First-principles data

α-cristobalite SiO2(101) with a single-silanol density of 4.9 nm⁻², band of the Mo-S stretch of SH bonded to Mo (mixed with the Mo-Cl stretch of Cl bonded to Mo; one mode per cell) at the reacting site after the step O-MoCl4* + H2S → O-MoCl3(SH)* + HCl (earlier: MoCl5 binds at O-H and loses Cl as HCl), cell area 1.6 nm² | r²SCAN+rVV10 (remark: not checked against measurements; the product may have lower forms) | out-of-plane IR intensity per cell 0.4 km/mol
clean monoclinic HfO2(-111) surface, Si atom (in Cl3Si; bonded to 3 Cl, and to O of the surface) of the adsorbed product of the step SiCl4 → SiCl3* + Cl*, adsorbed at an areal density of 0.76/nm² | r²SCAN+rVV10 (remark: the product may have lower forms) | minimum Si–Cl bond length 2.02 angstrom | maximum Si–Cl bond length 2.09 angstrom | r(Si_ads–O_surf) 1.60 angstrom | height above the topmost non-hydrogen atom of the adsorbate-free surface 1.6 angstrom